First-principles data

compound & case & functional & remark & change in ionisation energy from the bare film (from the bulk band edge, mean of both faces) [eV] \\
\hline
free-standing (100) slab of antipolar orthorhombic (Pbca) Hf₀.₅Zr₀.₅O₂ with 6 cation layers & 10.0 x 5.2 x 5.1 Å reference cell for hkl, interleaved Hf and Zr planes, top and bottom surfaces each with 2 HF adsorbed per 27 Å² cell & HSE06 on r2SCAN+rVV10 geometries & not checked against measurements; the bare film is only metastable; sensitive to the arrangement of H & 0.31 \\
freestanding (110)-oriented ZrO₂ thin film 8 cation layers thick, cut from the ferroelectric orthorhombic Pca2_1 phase & polar axis: c, substitution: 3 O → 2 N, substitutions per face per cell: 1, cell area: 37 Å² & r2SCAN+rVV10 & not checked against measurements & -0.55 \\
freestanding (101)-oriented HfO₂ thin film 8 cation layers thick, cut from the ferroelectric orthorhombic Pca2_1 phase & P ∥ c, 1 H₂O(ads) per face and 1 H⁺ transferred (+ face → − face) per 36 Å² cell & r2SCAN+rVV10 & not checked against measurements; the bare film is only metastable; sensitive to the arrangement of H & -0.28 \\